Computed values

InAu2Bi intermetallic (Pm) by DFT-PBEsol => shortest Au–neighbor distance in the first coordination shell 2.849 Å, first-shell Au bond distance (max.) 3.317 Å